DFT results

1. rutile TiO2 with 2 Al for Ti and 1 O vacancy in 8 formula units, lowest arrangement found, (001) film at +1% biaxial strain, space group Cm, the ideal rutile cell's axes a ≤ b: PBEsol on r2SCAN+rVV10 geometries (remark: this method missed its lab check) optical dielectric constant along the a axis 5.48, ε$_∞$ along b 5.48, optical dielectric constant along the c axis 6.48
2. perovskite SrTiO3 with 1 Sr for Ti and 1 O vacancy in 8 formula units, lowest arrangement found, stress-free, space group P1, pseudocubic axes a ≤ b ≤ c: DFT (LDA) (remark: the same calculation in PBEsol on the r2SCAN+rVV10 structure missed its lab check) optical dielectric constant along the a axis 5.45, ε$_∞$ along b 5.47, optical dielectric constant along the c axis 5.47
3. perovskite BiAlO3, stress-free, space group R3c, pseudocubic axes a ≤ b ≤ c: DFT-PBEsol (remark: the same calculation in PBEsol on the r2SCAN+rVV10 structure missed its lab check) optical dielectric constant along the a axis 6.22, ε$_∞$ along b 6.23, optical dielectric constant along the c axis 6.23
4. rutile phase of TiO$_2$, (100) film at -3% biaxial strain, space group Pnnm, the ideal rutile cell's axes: DFT-PBEsol (remark: the same calculation in PBEsol on the r2SCAN+rVV10 structure missed its lab check) optical dielectric constant along the a axis 7.39, ε$_∞$ along b 6.96, optical dielectric constant along the c axis 8.78
5. Zr-doped rutile TiO$_2$ (1 Zr replacing Ti in 8 formula units), stress-free, space group C2/m, the ideal rutile cell's axes a ≤ b: DFT (LDA) (remark: the same calculation in PBEsol on the r2SCAN+rVV10 structure missed its lab check) optical dielectric constant along the a axis 6.93, ε$_∞$ along b 6.93, optical dielectric constant along the c axis 8.22
6. SrTiO$_3$ in the perovskite structure with 2 La and 2 Al substituting for Sr and Ti, respectively, per 8 f.u., one quasi-random cell, stress-free, space group Amm2, pseudocubic axes a ≤ b ≤ c: DFT (LDA) (remark: the same calculation in PBEsol on the r2SCAN+rVV10 structure missed its lab check) optical dielectric constant along the a axis 5.79, ε$_∞$ along b 5.74, optical dielectric constant along the c axis 5.74
7. rutile (001) TiO$_2$/SiO$_2$ SL, unstressed stack of alternating 3- and 3-cation-plane slabs, Amm2 space group, ideal rutile coordinate system with b ≥ a: DFT-PBEsol (remark: the same calculation in PBEsol on the r2SCAN+rVV10 structure missed its lab check) optical dielectric constant along the a axis 5.37, ε$_∞$ along b 5.37, optical dielectric constant along the c axis 5.89
8. Er-doped anatase TiO$_2$ with 2 Er substituting for Ti and 1 oxygen vacancy per 8 formula units, energetically preferred among sampled configurations, mechanically free, P1 structure, axes a ≤ b of the anatase parent cell: DFT-PBEsol (remark: the same calculation in PBEsol on the r2SCAN+rVV10 structure missed its lab check; the anatase cell is probably only metastable; the anatase cell is partly reconstructed) optical dielectric constant along the a axis 5.21, ε$_∞$ along b 5.06, optical dielectric constant along the c axis 5.24
9. Ruddlesden-Popper Sr4Ti3O10 with 2 Al for Ti and 1 O vacancy in 2 formula units, lowest arrangement found, stress-free, space group Amm2, the ideal Ruddlesden-Popper cell's axes a ≤ b: DFT (LDA) (remark: the same calculation in PBEsol on the r2SCAN+rVV10 structure missed its lab check; its symmetry isn't settled) optical dielectric constant along the a axis 4.93, ε$_∞$ along b 4.93, optical dielectric constant along the c axis 4.87
10. perovskite (CaTiO$_3$)_8 containing 1 substitutional Si at Ti positions, unstressed P$\bar{1}$ structure, pseudo-cubic axes ordered a ≤ b ≤ c: PBEsol on r2SCAN+rVV10 geometries (remark: this method missed its lab check) optical dielectric constant along the a axis 6.01, ε$_∞$ along b 6.00, optical dielectric constant along the c axis 6.00
11. rocksalt MgO with 2 Mg replaced by Be in a supercell of 16 formula units, (001) epilayer with +2% biaxial strain, single SQS realization, P1 symmetry, pseudocubic lattice constants a ≤ b: PBEsol on r2SCAN+rVV10 geometries (remark: this method missed its lab check) optical dielectric constant along the a axis 3.21, ε$_∞$ along b 3.23, optical dielectric constant along the c axis 3.16
12. rocksalt MgO with 4 Mg replaced by Be in a supercell of 16 formula units, one quasi-random cell, (001) film clamped to the lattice of TiN, space group P1, pseudocubic axes a ≤ b: PBEsol on r2SCAN+rVV10 geometries (remark: this method missed its lab check) optical dielectric constant along the a axis 3.19, ε$_∞$ along b 3.20, optical dielectric constant along the c axis 3.16
13. NdGaO$_3$ with the perovskite structure, Pnma (No. 62), unstressed, pseudo-cubic axes ordered a ≤ b ≤ c: PBEsol on r2SCAN+rVV10 geometries (remark: this method missed its lab check) optical dielectric constant along the a axis 4.80, ε$_∞$ along b 4.93, optical dielectric constant along the c axis 4.93
14. Al-doped rutile TiO$_2$ with 2 Al replacing Ti and 1 O vacancy per 16 formula units, space group Cm, lowest-energy configuration sampled, fully relaxed at zero pressure, a ≤ b in the parent rutile frame: DFT-PBEsol (remark: the same calculation in PBEsol on the r2SCAN+rVV10 structure missed its lab check) optical dielectric constant along the a axis 6.16, ε$_∞$ along b 6.16, optical dielectric constant along the c axis 7.56
15. Er-doped anatase TiO$_2$ with 2 Er substituting for Ti and 1 oxygen vacancy per 16 formula units, energetically preferred among sampled configurations, mechanically free, P1 structure, axes a ≤ b of the anatase parent cell: DFT-PBEsol (remark: the same calculation in PBEsol on the r2SCAN+rVV10 structure missed its lab check; the anatase cell is probably only metastable) optical dielectric constant along the a axis 6.15, ε$_∞$ along b 5.87, optical dielectric constant along the c axis 5.61
16. rutile (110) TiO$_2$/GeO$_2$ SL, 2 and 2 cation planes in turn, stress-free, space group Pmma, the ideal rutile cell's axes a ≤ b: DFT (LDA) (remark: the same calculation in PBEsol on the r2SCAN+rVV10 structure missed its lab check) optical dielectric constant along the a axis 5.66, ε$_∞$ along b 5.66, optical dielectric constant along the c axis 6.75
17. rutile phase of TiO$_2$, (111)-oriented film at 50% of the full misfit strain on RhO$_2$, C2/m symmetry, axes of the ideal rutile cell, a ≤ b: DFT (LDA) (remark: the same calculation in PBEsol on the r2SCAN+rVV10 structure missed its lab check; its symmetry isn't settled) optical dielectric constant along the a axis 7.50, ε$_∞$ along b 7.50, optical dielectric constant along the c axis 8.81
18. CaTiO$_3$ in the perovskite structure with 1 Sc and 1 F substituting for Ti and O, respectively, per 8 f.u., zero-stress geometry in P1, lowest-energy atomic arrangement found, axes chosen so that a$_{pc}$ ≤ b$_{pc}$ ≤ c$_{pc}$: DFT (LDA) (remark: the same calculation in PBEsol on the r2SCAN+rVV10 structure missed its lab check) optical dielectric constant along the a axis 5.87, ε$_∞$ along b 5.92, optical dielectric constant along the c axis 5.71
19. Al-doped rutile TiO$_2$ with 2 Al replacing Ti and 1 O vacancy per 8 formula units, min-energy config. found, (110) film, 50% of full strain to IrO$_2$ lattice, SG Cm, ideal rutile axes, a ≤ b: DFT-PBEsol (remark: the same calculation in PBEsol on the r2SCAN+rVV10 structure missed its lab check) optical dielectric constant along the a axis 5.61, ε$_∞$ along b 5.61, optical dielectric constant along the c axis 6.38
20. SrSnO$_3$ with the perovskite structure, film orientation: (001), biaxial strain: -2%, SG: P21/m, axes: pseudocubic, a ≤ b: DFT-PBEsol (remark: the same calculation in PBEsol on the r2SCAN+rVV10 structure missed its lab check) optical dielectric constant along the a axis 4.38, ε$_∞$ along b 4.37, optical dielectric constant along the c axis 4.46
21. perovskite SrTiO3 with 1 Nb for Ti and 1 N for O in 8 formula units, lowest arrangement found, stress-free, space group P1, pseudocubic axes a ≤ b ≤ c: DFT-PBEsol (remark: the same calculation in PBEsol on the r2SCAN+rVV10 structure missed its lab check) optical dielectric constant along the a axis 6.18, ε$_∞$ along b 6.11, optical dielectric constant along the c axis 6.30
22. rutile TiO2, (100) film strained 50% of the way to the lattice of MoO2, space group Pnnm, the ideal rutile cell's axes: DFT (LDA) (remark: the same calculation in PBEsol on the r2SCAN+rVV10 structure missed its lab check) optical dielectric constant along the a axis 7.12, ε$_∞$ along b 7.34, optical dielectric constant along the c axis 8.86
23. anatase TiO2 with 1 Si for Ti in 8 formula units, (001) film at -2% biaxial strain, space group P-42m, the ideal anatase cell's axes a ≤ b: DFT-PBEsol (remark: the same calculation in PBEsol on the r2SCAN+rVV10 structure missed its lab check) optical dielectric constant along the a axis 6.33, ε$_∞$ along b 6.33, optical dielectric constant along the c axis 5.92
24. Sr$_2$TiO$_4$ in the Ruddlesden-Popper structure with potassium on strontium sites and tantalum on titanium sites (2 K and 2 Ta in 4 formula units), lowest arrangement found, stress-free, space group P4mm, the ideal Ruddlesden-Popper cell's axes a ≤ b: PBEsol on r2SCAN+rVV10 geometries (remark: this method missed its lab check) optical dielectric constant along the a axis 4.68, ε$_∞$ along b 4.68, optical dielectric constant along the c axis 4.33
25. anatase TiO$_2$:Y,H (2 Y replacing Ti, 2 interstitial H, 8-formula-unit cell), energetically preferred among sampled configurations, mechanically free, P1 structure, axes a ≤ b of the anatase parent cell: DFT (LDA) (remark: the same calculation in PBEsol on the r2SCAN+rVV10 structure missed its lab check; the anatase cell is partly reconstructed) optical dielectric constant along the a axis 6.13, ε$_∞$ along b 5.28, optical dielectric constant along the c axis 5.59
26. perovskite SrTiO3 with 1 Mg for Ti and 2 La for Sr in 4 formula units, lowest arrangement found, stress-free, space group P1, pseudocubic axes a ≤ b ≤ c: DFT (LDA) (remark: the same calculation in PBEsol on the r2SCAN+rVV10 structure missed its lab check) optical dielectric constant along the a axis 5.53, ε$_∞$ along b 5.60, optical dielectric constant along the c axis 5.68
27. SrTiO$_3$ with the perovskite structure, (111) film, -2% epitaxial strain, P$\bar{1}$ structure, pseudocubic cell with a ≤ b ≤ c: DFT-PBEsol (remark: the same calculation in PBEsol on the r2SCAN+rVV10 structure missed its lab check) optical dielectric constant along the a axis 6.29, ε$_∞$ along b 6.30, optical dielectric constant along the c axis 6.29
28. Sr-deficient perovskite SrTiO$_3$ with 1 Sr-site vacancy and 2 Sr-site Gd per 4 f.u., unstressed, most stable arrangement identified, Pm space group, pseudo-cubic notation with a ≤ b ≤ c: DFT-PBEsol (remark: the same calculation in PBEsol on the r2SCAN+rVV10 structure missed its lab check) optical dielectric constant along the a axis 5.84, ε$_∞$ along b 5.89, optical dielectric constant along the c axis 6.18
29. TiO$_2$:Be (anatase, 1 Be_Ti and 1 Be_int in 16 formula units), energetically preferred among sampled configurations, mechanically free, P1 structure, axes a ≤ b of the anatase parent cell: PBEsol on r2SCAN+rVV10 geometries (remark: this method missed its lab check) optical dielectric constant along the a axis 6.12, ε$_∞$ along b 6.51, optical dielectric constant along the c axis 5.90
30. rutile TiO$_2$ supercell of 16 formula units with 3 Ti replaced by Ga and another 1 Ga added interstitially, most stable of the configurations tested, unstressed P1 structure, axes as in ideal rutile with a ≤ b: DFT (LDA) (remark: the same calculation in PBEsol on the r2SCAN+rVV10 structure missed its lab check; the rutile cell can't hold a distortion that may lower it) optical dielectric constant along the a axis 6.04, ε$_∞$ along b 5.97, optical dielectric constant along the c axis 7.21
31. CaHfO$_3$ with the perovskite structure, (111) film, +2% epitaxial strain, P21/c structure, pseudocubic cell with a ≤ b ≤ c: DFT-PBEsol (remark: the same calculation in PBEsol on the r2SCAN+rVV10 structure missed its lab check) optical dielectric constant along the a axis 4.46, ε$_∞$ along b 4.46, optical dielectric constant along the c axis 4.41
32. LaScO$_3$ with the perovskite structure, (001) film, 0% biaxial epitaxial strain, Pnma, a$_{pc}$ ≤ b$_{pc}$: PBEsol on r2SCAN+rVV10 geometries (remark: this method missed its lab check) optical dielectric constant along the a axis 5.13, ε$_∞$ along b 4.99, optical dielectric constant along the c axis 5.13